Calculated properties

Pd2Mn [Pnma, No. 62] by DFT (r2SCAN) (remark: metallic, and in good metals electrons carry most of the heat) => bulk over shear modulus 2.54, longitudinal sound speed 4.86 km/s, transverse sound speed 2.47 km/s, mean sound speed 2.77 km/s, Debye temperature 335 K, minimum lattice thermal conductivity 0.90 W/(m K)
CuEu2O4 [I4/mmm, No. 139] by r2SCAN shifted to the HSE06 gap => refractive index at long wavelengths 2.31, electronic permittivity 5.32, refractive index at 589 nm 2.45, birefringence at long wavelengths 0.353, birefringence at 589 nm 0.462, onset of direct absorption at 1 per μm 3.06 eV
TlRb3Cs2Br6 [C2/m, No. 12] by r2SCAN+rVV10 => electrons per atom (filled shells, Cs 5p) 6.0, band centre from the valence band top (filled shells, Cs 5p) -6.72 eV, electrons per atom (filled shells, Rb 4p) 6.0, band centre from the valence band top (filled shells, Rb 4p) -9.22 eV, electrons per atom (filled shells, Tl 6s) 2.0, band centre from the valence band top (filled shells, Tl 6s) -3.24 eV
Cs4K3NaF8 [R-3m] by DFT (r2SCAN) => mean Bader charge (Cs) 0.88 e, mean Bader charge (K) 0.88 e, mean Bader charge (Na) 0.92 e, mean Bader charge (F) -0.88 e
Mg6VO8 [Fm-3m] by r2SCAN+U => mean Bader basin volume (Mg) 4.5 Å³, mean Bader basin volume (V) 6.5 Å³, mean Bader basin volume (O) 14.3 Å³
Y2CoB10 [Pbam] by DFT (r2SCAN) => elastic constant (C44) 80.6 GPa, elastic constant (C55) 79.8 GPa, elastic constant (C66) 221 GPa
Ru3Sc3Ge2Si [P-62m, No. 189] by DFT (r2SCAN) => electrons per atom (filled shells, Sc 3d) 1.9, band centre from the Fermi level (filled shells, Sc 3d) -2.43 eV, electrons per atom (filled shells, Ru 4d) 7.4, band centre from the Fermi level (filled shells, Ru 4d) -2.65 eV, electrons per atom (filled shells, Ge 4s) 1.4, band centre from the Fermi level (filled shells, Ge 4s) -9.25 eV
BaO [Pm-3n] by r2SCAN+rVV10 => bulk over shear modulus 7.51, longitudinal sound speed 3.66 km/s, transverse sound speed 1.23 km/s, mean sound speed 1.40 km/s, Debye temperature 131 K, minimum lattice thermal conductivity 0.34 W/(m K) [expt.: BaO (rock salt, Fm-3m): longitudinal speed of sound 4.523 km/s (298 K, adiabatic, Hill average of single-crystal constants, ultrasonic pulse), transverse speed of sound 2.43 km/s (298 K, adiabatic, Hill average of single-crystal constants, ultrasonic pulse), Debye temperature 370 K (calorimetric, from very high temperature heat capacity)]